Computed values

Formula & Symmetry & Case & Functional & Result \\
\hline
YLuH$_2$O$_2$S$_2$ & #6 & +2.4% biaxial strain parallel to (001), zero out-of-plane strain & DFT (r2SCAN) & average distance from each atom to its closest neighbor 1.757 Å; minimum first-shell coordination distance d$_{min}$ of O 0.973 Å; longest O–neighbour distance in the first coordination sphere 0.973 Å \\
FeV$_2$S$_6$ & #12 & under uniaxial strain of +2% in the [010] direction, other dimensions fixed & r²SCAN+D3(BJ) & average distance from each atom to its closest neighbor 2.249 Å; minimum first-shell coordination distance d$_{min}$ of V 2.170 Å; longest V–neighbour distance in the first coordination sphere 2.514 Å \\
perovskite lutetium nickelate & #62 & shear strain of +4.5% between the [010] and [100] directions & DFT (r2SCAN) & average distance from each atom to its closest neighbor 1.976 Å; minimum first-shell coordination distance d$_{min}$ of Ni 1.905 Å; longest Ni–neighbour distance in the first coordination sphere 2.009 Å \\
Na2CdBr4 & Cmmm & -2.25% uniaxial strain along [001], other dimensions held & hybrid DFT (HSE06) & average distance from each atom to its closest neighbor 2.841 Å; minimum first-shell coordination distance d$_{min}$ of Cd 2.799 Å; longest Cd–neighbour distance in the first coordination sphere 2.802 Å \\
Ga$_5$AlAs$_4$Sb$_2$ & #156 & +2.4% biaxial strain parallel to (0001), zero out-of-plane strain & DFT (r2SCAN) & average distance from each atom to its closest neighbor 2.518 Å; minimum first-shell coordination distance d$_{min}$ of Al 2.542 Å; longest Al–neighbour distance in the first coordination sphere 2.698 Å \\
CdSn5O6 & - & sheet, -0.8% biaxial strain in its plane & DFT (r2SCAN) & average distance from each atom to its closest neighbor 2.162 Å; height difference Δz between the highest and lowest atoms 2.397 Å; minimum first-shell coordination distance d$_{min}$ of Cd 2.173 Å; longest Cd–neighbour distance in the first coordination sphere 2.219 Å \\
Al6Si5 & R-3c & on the lattice of Al6Ge5 & DFT (r2SCAN) & average distance from each atom to its closest neighbor 2.498 Å; average distance from the Si site to its first coordination shell 2.561 Å \\
R-phase NiTi & #147 & shear strain of +3.38% between the [0001] and [1$\bar{1}$00] directions & DFT (r2SCAN) & average distance from each atom to its closest neighbor 2.463 Å; minimum first-shell coordination distance d$_{min}$ of Ti 2.388 Å; longest Ti–neighbour distance in the first coordination sphere 3.265 Å \\
Hf$_4$Nb$_4$Mo & #139 & under uniaxial strain of +2.4% in the [100] direction, other dimensions fixed & DFT (r2SCAN) & average distance from each atom to its closest neighbor 2.820 Å; minimum first-shell coordination distance d$_{min}$ of Mo 2.832 Å; longest Mo–neighbour distance in the first coordination sphere 2.832 Å \\
Sr8AuN4 & R-3m & +1.2% shear strain between [11-20] and [0001] & DFT (r2SCAN) & average distance from each atom to its closest neighbor 2.649 Å; minimum first-shell coordination distance d$_{min}$ of Sr 2.604 Å; longest Sr–neighbour distance in the first coordination sphere 2.621 Å \\
Fe3Si & Fm-3m & +2.4% uniaxial strain along [001], other dimensions held & DFT (PBEsol) & average distance from each atom to its closest neighbor 2.413 Å; minimum first-shell coordination distance d$_{min}$ of Fe 2.413 Å; longest Fe–neighbour distance in the first coordination sphere 2.413 Å \\
CN$_6$O & #62 & +2.25% isotropic strain within the (001) plane & r²SCAN+D3(BJ) & average distance from each atom to its closest neighbor 1.180 Å; minimum first-shell coordination distance d$_{min}$ of C 1.217 Å; longest C–neighbour distance in the first coordination sphere 1.217 Å; strain along the (001) plane normal -1.101 % \\
CBr$_2$Se$_4$ & #33 & under uniaxial strain of +1.5% in the [010] direction, other dimensions fixed & HSE06+D3 & average distance from each atom to its closest neighbor 2.114 Å; minimum first-shell coordination distance d$_{min}$ of C 1.829 Å; longest C–neighbour distance in the first coordination sphere 1.849 Å \\
BaCu2O3 & Cmmm & - & DFT (PBEsol) & average distance from each atom to its closest neighbor 2.020 Å; unit-cell parameter a 3.975 Å; cell parameter along the b axis 11.48 Å; cell length c 3.872 Å; mean distance d$_{avg}$ of the 8 nearest atoms from the Ba site 2.777 Å \\
CNb$_2$ & #164 & at the lattice parameters of CV$_2$ & DFT (r2SCAN) & average distance from each atom to its closest neighbor 2.049 Å; mean distance d$_{avg}$ of the 3 nearest atoms from the Nb site 2.049 Å \\
La$_3$Pd$_4$Ag$_4$ & #71 & at the lattice parameters of La$_3$Pd$_4$Zn$_4$ & DFT (r2SCAN) & average distance from each atom to its closest neighbor 2.757 Å; mean distance d$_{avg}$ of the 10 nearest atoms from the Ag site 2.944 Å \\